Computed values

DFT-r2SCAN gives Rh2YZr in P4/mmm, tetragonal a N(E_F) of 0.69 per eV per atom.
DFT-r2SCAN predicts that NbRuPtCu in Pmmm has a N(E_F) of 0.21 per eV per atom.